r2SCAN+rVV10 predicts that orthorhombic Cs2CuVS4 in Fddd, no. 70 has a me* (DOS) of 3.4 m_0, an electron effective density of states (Nc) at room temperature of 1.5e+20 cm^-3, a gap to the next-higher conduction band of 0.00 eV, a mh* of 2.3 m_0, a density of states effective mass of holes of 6.4 m_0 and a hole effective density of states (Nv) at room temperature of 4.1e+20 cm^-3.

r2SCAN gives cubic NbFe4Au in F-43m, no. 216 an average atomic basin volume of niobium from Bader analysis of 14.2 Å³, an average atomic basin volume of iron from Bader analysis of 11.8 Å³ and an average atomic basin volume of gold from Bader analysis of 19.6 Å³.

r2SCAN gives orthorhombic Ca4Pd3Ag in Pmm2, no. 25 a Fermi-level DOS projected onto Ca 3d orbitals (per eV per Ca atom) of 0.25, a Fermi-level DOS projected onto Pd 4d orbitals (per eV per Pd atom) of 0.073 and a Fermi-level DOS projected onto Ag 4d orbitals (per eV per Ag atom) of 0.018.

r2SCAN+U predicts that LiCoP3O9 in P212121 has a hole effective density of states (Nv) at room temperature of 1.6e+20 cm^-3, a spacing between the uppermost valence band and the next one of like spin of 0.00 eV and an absolute energy difference between the majority- and minority-spin VBMs of 0.64 eV.

r2SCAN+U predicts that Rb2U(PO4)2 in P-3 has a P–O nearest-neighbor distance of 1.51 Å, a U–O nearest-neighbor distance of 2.26 Å and a Rb–O nearest-neighbor distance of 2.79 Å.

r2SCAN+rVV10 predicts that monoclinic BiCuSnTe3 in P21/m, no. 11 has a single-crystal elastic constant C46 of 3.3 GPa.

r2SCAN+rVV10 predicts that ZrSeS in Pmn21 has a b-axis electron effective mass of 0.54 m_0, a conduction-band effective mass along a of 0.83 m_0 and a me*[001] of 16 m_0.

r2SCAN predicts that LaTl2Sn in P4/mmm has an interband part of Im ε(ω) at a photon energy of 0.5 eV of 76, an interband part of Im ε(ω) at a photon energy of 0.75 eV of 65, an interband part of Im ε(ω) at a photon energy of 1 eV of 39, an interband part of Im ε(ω) at a photon energy of 1.25 eV of 32, an interband part of Im ε(ω) at a photon energy of 1.5 eV of 28 and an interband part of Im ε(ω) at a photon energy of 2 eV of 17.

r2SCAN gives tetragonal Ca2FePdN in P4/mmm, no. 123 a calculated band-gap energy of 0.00 eV.

r2SCAN+rVV10 predicts that orthorhombic Ba3Pd2As3 in Cmcm, no. 63 has a Fermi-level density of states of 0.27 per eV per atom.

r2SCAN+rVV10 gives orthorhombic Cs2InAs in Amm2, no. 38 an EFG Vzz (In) of 30.1 ×10²¹ V/m², a (Vxx − Vyy)/Vzz at the In site of 0.31, a magnitude of the In quadrupole coupling constant of 562 MHz, a maximum indium nuclear quadrupole resonance (NQR) frequency of 92.9 MHz, an EFG Vzz (As) of -3.46 ×10²¹ V/m² and a (Vxx − Vyy)/Vzz at the As site of 0.51.

r2SCAN gives orthorhombic CuTiS3 in Pnma, no. 62 a hyperbolic window width of 0.00 eV and a ⟨ε2^inter⟩ (800–2500 nm) of 7.6.